DFT results

compound  system  method  remark  result
hydroxylated hexagonal La₂O₃(0001) (10.0 OH/nm²)  reaction O-H* + Ru(EtCp)2 → O-Ru(EtCp)* + EtCpH (Ru(EtCp)2 = bis(ethylcyclopentadienyl)ruthenium), 1.20 nm² supercell  r²SCAN+rVV10  the slab has a lower form; the surface has many forms, and lower ones may exist  length of the new Ru-O bond in the product 1.83 Å
hydroxylated monoclinic ZrO2(-111), with 4.5 bridging OH per nm²  reaction Ru(acac)3 → Ru(acac)2* + acac* (Ru(acac)3 = tris(acetylacetonato)ruthenium), 1.33 nm² cell  r²SCAN+rVV10  -  length of the new Ru-O bond in the product 1.99 Å; length of the new O-Zr bond in the product 2.17 Å
amorphous WO₃ with 4.1 × 10¹⁴ OH/cm² (model of W native oxide)  reaction O-H* + Ru(EtCp)(dmpd) → O-Ru(dmpd)* + EtCpH (Ru(EtCp)(dmpd) = (2,4-dimethylpentadienyl)(ethylcyclopentadienyl)ruthenium), 1.46 nm² supercell  r²SCAN+rVV10  one patch of a glass that a learned potential made  length of the new Ru-O bond in the product 2.03 Å
amorphous Ta2O5 with 4.7 OH per nm²  reaction Ru(cymene)(chd) → Ru(cymene)* + chd (Ru(cymene)(chd) = (1,3-cyclohexadiene)(p-cymene)ruthenium), 1.27 nm² cell  r²SCAN+rVV10  one patch of a glass that a learned potential made; the slab has a lower form  length of the new Ru-O bond in the product 2.14 Å
non-crystalline InGaZnO₄ with 6.9 surface OH groups per square nanometer  reaction RuCp2 → Ru(C5H5)* + C5H5* (RuCp2 = bis(cyclopentadienyl)ruthenium), 1.16 nm² supercell  r²SCAN+rVV10  one patch of a glass that a learned potential made; other bonds change too; the slab has a lower form  length of the new Ru-O bond in the product 2.08 Å; length of the new C-In bond in the product 2.28 Å